{"formula": "Ta3PtN", "sg": "P21/m", "xc": "r2SCAN", "imaginary part of the interband dielectric function at 3 eV": 19, "imaginary part of the interband dielectric function at 5 eV": 11}
{"formula": "L12 ScPt3", "sg": "Pm-3m", "xc": "r2SCAN", "imaginary part of the interband dielectric function at 0.5 eV": 13, "imaginary part of the interband dielectric function at 0.75 eV": 30, "imaginary part of the interband dielectric function at 1 eV": 20, "imaginary part of the interband dielectric function at 1.25 eV": 19, "imaginary part of the interband dielectric function at 1.5 eV": 19, "imaginary part of the interband dielectric function at 2 eV": 27}
{"formula": "Ho6Zn23", "sg": "Fm-3m", "xc": "r2SCAN", "imaginary part of the interband dielectric function at 3 eV": 18, "imaginary part of the interband dielectric function at 5 eV": 5.8}
{"formula": "Y3MgCu4", "sg": "R-3m", "xc": "r2SCAN", "imaginary part of the interband dielectric function at 0.5 eV": 85, "imaginary part of the interband dielectric function at 0.75 eV": 65, "imaginary part of the interband dielectric function at 1 eV": 34, "imaginary part of the interband dielectric function at 1.25 eV": 16, "imaginary part of the interband dielectric function at 1.5 eV": 8.5, "imaginary part of the interband dielectric function at 2 eV": 9.8}
{"formula": "Ru5Mg2B4", "sg": "Pbam, orthorhombic", "xc": "r2SCAN", "imaginary part of the interband dielectric function at 3 eV": 17, "imaginary part of the interband dielectric function at 5 eV": 9.3}
{"formula": "RhMg3Sc4", "sg": "P4/mmm, tetragonal", "xc": "r2SCAN", "imaginary part of the interband dielectric function at 0.5 eV": 59, "imaginary part of the interband dielectric function at 0.75 eV": 33, "imaginary part of the interband dielectric function at 1 eV": 26, "imaginary part of the interband dielectric function at 1.25 eV": 21, "imaginary part of the interband dielectric function at 1.5 eV": 17, "imaginary part of the interband dielectric function at 2 eV": 12}
{"formula": "Zn4Rh5Hf", "sg": "P4/mmm, tetragonal", "xc": "r2SCAN", "imaginary part of the interband dielectric function at 3 eV": 13, "imaginary part of the interband dielectric function at 5 eV": 8.2}
{"formula": "PdSe2", "sg": "R-3m, rhombohedral", "xc": "r2SCAN+rVV10", "imaginary part of the interband dielectric function at 3 eV": 12, "imaginary part of the interband dielectric function at 5 eV": 2.9}
{"formula": "PtRhTiMg", "sg": "F-43m, cubic", "xc": "r2SCAN", "imaginary part of the interband dielectric function at 3 eV": 15, "imaginary part of the interband dielectric function at 5 eV": 8.1}
{"formula": "Al3RhSc3Si2", "sg": "P-62m, hexagonal", "xc": "r2SCAN", "imaginary part of the interband dielectric function at 0.5 eV": 20, "imaginary part of the interband dielectric function at 0.75 eV": 9.9, "imaginary part of the interband dielectric function at 1 eV": 21, "imaginary part of the interband dielectric function at 1.25 eV": 23, "imaginary part of the interband dielectric function at 1.5 eV": 21, "imaginary part of the interband dielectric function at 2 eV": 23}
{"formula": "TiAu", "sg": "P4/mmm", "xc": "r2SCAN", "imaginary part of the interband dielectric function at 3 eV": 9.3, "imaginary part of the interband dielectric function at 5 eV": 10}
{"formula": "Mg4Ir2InGe", "sg": "P-6m2", "xc": "r2SCAN", "imaginary part of the interband dielectric function at 3 eV": 7.7, "imaginary part of the interband dielectric function at 5 eV": 9.5}
{"formula": "ZrHfC", "sg": "C2/m, monoclinic", "xc": "r2SCAN", "imaginary part of the interband dielectric function at 3 eV": 13, "imaginary part of the interband dielectric function at 5 eV": 9.6}
{"formula": "ordered PtCd0.5Zn0.5", "sg": "P4/mmm, tetragonal", "xc": "r2SCAN", "imaginary part of the interband dielectric function at 0.5 eV": 12, "imaginary part of the interband dielectric function at 0.75 eV": 10, "imaginary part of the interband dielectric function at 1 eV": 13, "imaginary part of the interband dielectric function at 1.25 eV": 17, "imaginary part of the interband dielectric function at 1.5 eV": 18, "imaginary part of the interband dielectric function at 2 eV": 15}
{"formula": "YRuP", "sg": "P-62m", "xc": "r2SCAN", "imaginary part of the interband dielectric function at 3 eV": 15, "imaginary part of the interband dielectric function at 5 eV": 8.9}
{"formula": "GaIn6Mg5", "sg": "Immm, orthorhombic", "xc": "r2SCAN", "imaginary part of the interband dielectric function at 0.5 eV": 136, "imaginary part of the interband dielectric function at 0.75 eV": 72, "imaginary part of the interband dielectric function at 1 eV": 49, "imaginary part of the interband dielectric function at 1.25 eV": 48, "imaginary part of the interband dielectric function at 1.5 eV": 42, "imaginary part of the interband dielectric function at 2 eV": 21}
{"formula": "Rh7Zr4Si6", "sg": "Im-3m, cubic", "xc": "r2SCAN", "imaginary part of the interband dielectric function at 0.5 eV": 0.61, "imaginary part of the interband dielectric function at 0.75 eV": 4.2, "imaginary part of the interband dielectric function at 1 eV": 23, "imaginary part of the interband dielectric function at 1.25 eV": 23, "imaginary part of the interband dielectric function at 1.5 eV": 25, "imaginary part of the interband dielectric function at 2 eV": 22}
{"formula": "SnCoAs", "sg": "P21/c, monoclinic", "xc": "r2SCAN", "imaginary part of the interband dielectric function at 0.5 eV": 63, "imaginary part of the interband dielectric function at 0.75 eV": 44, "imaginary part of the interband dielectric function at 1 eV": 27, "imaginary part of the interband dielectric function at 1.25 eV": 22, "imaginary part of the interband dielectric function at 1.5 eV": 21, "imaginary part of the interband dielectric function at 2 eV": 27}
{"formula": "Ta3Nb2Mo2", "sg": "R-3m", "xc": "r2SCAN", "imaginary part of the interband dielectric function at 0.5 eV": 86, "imaginary part of the interband dielectric function at 0.75 eV": 57, "imaginary part of the interband dielectric function at 1 eV": 33, "imaginary part of the interband dielectric function at 1.25 eV": 22, "imaginary part of the interband dielectric function at 1.5 eV": 21, "imaginary part of the interband dielectric function at 2 eV": 23}
{"formula": "Mg8Ag2Al", "sg": "Imm2", "xc": "r2SCAN", "imaginary part of the interband dielectric function at 3 eV": 5.4, "imaginary part of the interband dielectric function at 5 eV": 1.1}
{"formula": "Zr8C4N3", "sg": "C2/m, monoclinic", "xc": "r2SCAN", "imaginary part of the interband dielectric function at 3 eV": 8.9, "imaginary part of the interband dielectric function at 5 eV": 8.8}
{"formula": "Au3AgCa", "sg": "Cmcm, orthorhombic", "xc": "r2SCAN", "imaginary part of the interband dielectric function at 0.5 eV": 54, "imaginary part of the interband dielectric function at 0.75 eV": 57, "imaginary part of the interband dielectric function at 1 eV": 48, "imaginary part of the interband dielectric function at 1.25 eV": 28, "imaginary part of the interband dielectric function at 1.5 eV": 20, "imaginary part of the interband dielectric function at 2 eV": 11}
{"formula": "Ag2PtCa3", "sg": "Cmmm, orthorhombic", "xc": "r2SCAN", "imaginary part of the interband dielectric function at 3 eV": 4.8, "imaginary part of the interband dielectric function at 5 eV": 4.3}
{"formula": "Sn3As", "sg": "Pmm2, orthorhombic", "xc": "r2SCAN+rVV10", "imaginary part of the interband dielectric function at 0.5 eV": 39, "imaginary part of the interband dielectric function at 0.75 eV": 60, "imaginary part of the interband dielectric function at 1 eV": 81, "imaginary part of the interband dielectric function at 1.25 eV": 67, "imaginary part of the interband dielectric function at 1.5 eV": 47, "imaginary part of the interband dielectric function at 2 eV": 26}
{"formula": "Zn2PtSr", "sg": "Cmcm, orthorhombic", "xc": "r2SCAN", "imaginary part of the interband dielectric function at 0.5 eV": 55, "imaginary part of the interband dielectric function at 0.75 eV": 45, "imaginary part of the interband dielectric function at 1 eV": 29, "imaginary part of the interband dielectric function at 1.25 eV": 24, "imaginary part of the interband dielectric function at 1.5 eV": 21, "imaginary part of the interband dielectric function at 2 eV": 14}
{"formula": "CaScGa2", "sg": "P4/mmm", "xc": "r2SCAN", "imaginary part of the interband dielectric function at 0.5 eV": 22, "imaginary part of the interband dielectric function at 0.75 eV": 30, "imaginary part of the interband dielectric function at 1 eV": 21, "imaginary part of the interband dielectric function at 1.25 eV": 20, "imaginary part of the interband dielectric function at 1.5 eV": 22, "imaginary part of the interband dielectric function at 2 eV": 25}
{"formula": "Bi2CuPd5", "sg": "Pmma, orthorhombic", "xc": "r2SCAN", "imaginary part of the interband dielectric function at 3 eV": 13, "imaginary part of the interband dielectric function at 5 eV": 7.3}
{"formula": "Ga5IrSc2", "sg": "I4/mmm, tetragonal", "xc": "r2SCAN", "imaginary part of the interband dielectric function at 3 eV": 16, "imaginary part of the interband dielectric function at 5 eV": 9.2}
{"formula": "Zn4Ag4Y3", "sg": "Immm, orthorhombic", "xc": "r2SCAN", "imaginary part of the interband dielectric function at 0.5 eV": 105, "imaginary part of the interband dielectric function at 0.75 eV": 48, "imaginary part of the interband dielectric function at 1 eV": 34, "imaginary part of the interband dielectric function at 1.25 eV": 20, "imaginary part of the interband dielectric function at 1.5 eV": 14, "imaginary part of the interband dielectric function at 2 eV": 9.1}
{"formula": "Bi2Ni3", "sg": "Ibam, orthorhombic", "xc": "r2SCAN", "imaginary part of the interband dielectric function at 0.5 eV": 63, "imaginary part of the interband dielectric function at 0.75 eV": 41, "imaginary part of the interband dielectric function at 1 eV": 31, "imaginary part of the interband dielectric function at 1.25 eV": 23, "imaginary part of the interband dielectric function at 1.5 eV": 20, "imaginary part of the interband dielectric function at 2 eV": 16}
{"formula": "ScSr2TeO6", "sg": "R-3, rhombohedral", "xc": "r2SCAN", "imaginary part of the interband dielectric function at 3 eV": 1.0, "imaginary part of the interband dielectric function at 5 eV": 0.89}
{"formula": "Rh4La2Ge3Sb", "sg": "P-4m2, tetragonal", "xc": "r2SCAN", "imaginary part of the interband dielectric function at 3 eV": 11, "imaginary part of the interband dielectric function at 5 eV": 8.6}